Calculated properties

crystal & space group & system & functional & remark & result \\
\hline
tetragonal B2 N1 P1 & #115 & biaxially strained by -2.4% in the (001) plane & PBE & - & hole eff. mass (directional harmonic avg.) 0.248 m_e; strain energy 16.41 meV per atom; mean in-plane stress (negative in compression) -12.72 GPa \\
orthorhombic Ga1 N3 Sc1 Y1 & #44 & - & PBE & - & hole eff. mass (directional harmonic avg.) 0.549 m_e \\
orthorhombic Al2 As1 B2 N3 & #25 & under 4 GPa & PBEsol & doubtful & hole eff. mass (directional harmonic avg.) 1.112 m_e \\
AlB5P6 & Amm2 & - & LDA & - & hole eff. mass (directional harmonic avg.) 0.517 m_e \\
orthorhombic Hf1 O8 Sn1 Zr2 & #38 & - & PBEsol & - & hole eff. mass (directional harmonic avg.) 1.512 m_e \\
monoclinic Ge1 O6 Si2 & #5 & - & LDA & doubtful & hole eff. mass (directional harmonic avg.) 3.403 m_e \\
AlIn2GaAs4 & P-42m & +0.8% uniaxial strain along [001] & rSCAN & - & hole eff. mass (directional harmonic avg.) 0.113 m_e \\
orthorhombic Nb1 O5 Ta1 & #26 & biaxially strained by -0.75% in the (001) plane & PBEsol & doubtful & hole eff. mass (directional harmonic avg.) 4.725 m_e \\
W4S5Te3 & Cm & - & PBE+D3(BJ) & - & hole eff. mass (directional harmonic avg.) 0.940 m_e \\
Sc2AlN3 & R3 & on the lattice of In2AlN3 & LDA & - & hole eff. mass (directional harmonic avg.) 2.868 m_e \\
trigonal S & #154 & - & r2SCAN+D3(BJ) & - & hole eff. mass (directional harmonic avg.) 0.843 m_e \\
LaY2ScO6 & P3m1 & - & revPBE & doubtful & hole eff. mass (directional harmonic avg.) 1.520 m_e \\
rhombohedral O6 Pb2 Pd1 Zn1 & #146 & - & PW91 & - & hole eff. mass (directional harmonic avg.) 1.483 m_e \\
InAlP2 & P3m1 & +1% uniaxial strain along [1-100] & LDA & - & hole eff. mass (directional harmonic avg.) 0.247 m_e \\
trigonal Ga3 In2 N9 Sc3 Y1 & #157 & -2% [1-100] uniaxial strain & PBEsol & doubtful & hole eff. mass (directional harmonic avg.) 0.624 m_e \\
trigonal Cd3 Hg1 Te6 Zn2 & #156 & under 3 GPa & PBEsol & - & hole eff. mass (directional harmonic avg.) 0.124 m_e \\
SbNbC2 & P63mc & at 1 GPa & PBE+D3(BJ) & doubtful: the gap is so narrow that the bands may be inverted & hole eff. mass (directional harmonic avg.) 0.399 m_e \\
tetragonal SrSnO3 & I4/mcm & +2.25% uniaxial strain along [001], other dimensions held & PBEsol & doubtful & hole eff. mass (directional harmonic avg.) 1.588 m_e \\
α-NaS & - & - & PBEsol+D3 & - & hole eff. mass (directional harmonic avg.) 1.041 m_e \\
monoclinic Ba2 La1 O6 Ta1 & #12 & - & PBE & doubtful & hole eff. mass (directional harmonic avg.) 1.775 m_e \\
WMoS4 & P-6m2 & - & MS2 & - & hole eff. mass (directional harmonic avg.) 0.677 m_e \\
rhombohedral Mg1 Pb1 S1 Se1 & #160 & biaxially strained by -2.4% in the (11-20) plane & r2SCAN+SOC & - & hole eff. mass (directional harmonic avg.) 0.279 m_e \\
anatase-type SnO2 & I41/amd & -3% biaxial strain in the (100) plane & PBE & doubtful & hole eff. mass (directional harmonic avg.) 2.802 m_e \\
rhombohedral ordered Cd₀.₅Zn₀.₅Te & #160 & biaxially strained by -1% in the (0001) plane & LDA & - & hole eff. mass (directional harmonic avg.) 0.165 m_e; strain energy 1.694 meV per atom; mean in-plane stress (negative in compression) -0.911 GPa \\
GeTi3O8 & R3m & +3.6% biaxial strain in the (0001) plane & PBEsol & doubtful & hole eff. mass (directional harmonic avg.) 1.681 m_e \\
tetragonal Hf2 N4 Si1 & #122 & - & PBE & - & hole eff. mass (directional harmonic avg.) 0.965 m_e \\
trigonal ordered W₀.₅Mo₀.₅S₀.₂₅Se₁.₇₅ & #156 & biaxially strained by -2.4% in the (0001) plane & GFN1-xTB (tight binding) & - & hole eff. mass (directional harmonic avg.) 1.207 m_e; strain energy 12.92 meV per atom; mean in-plane stress (negative in compression) -4.721 GPa \\
trigonal Al1 N2 Y1 & #156 & biaxially strained by -1.6% in the (0001) plane & PBEsol & doubtful & hole eff. mass (directional harmonic avg.) 1.353 m_e \\
monoclinic ordered LiTa₀.₅Nb₀.₅O₃ & #5 & +3% [001] uniaxial strain & PBEsol & doubtful & hole eff. mass (directional harmonic avg.) 1.599 m_e \\
tetragonal C5 Hf1 Si4 & #82 & - & PBEsol & - & hole eff. mass (directional harmonic avg.) 1.250 m_e; Voigt–Reuss–Hill shear modulus 105.8 GPa; Young's modulus E in the Hill approximation 270.5 GPa; second-order elastic constant C11 319.1 GPa; second-order elastic constant C12 131.6 GPa \\
rhombohedral Al1 As1 Au1 Br1 & #160 & - & PBEsol+D3(BJ) & - & hole eff. mass (directional harmonic avg.) 0.281 m_e \\
Sn2GeSe6 & - & sheet, +1.5% biaxial strain in its plane & PBE & - & hole eff. mass (directional harmonic avg.) 0.328 m_e; strain energy 4.604 meV per atom; mean in-plane 2D stress (positive = tensile) 1.123 N/m \\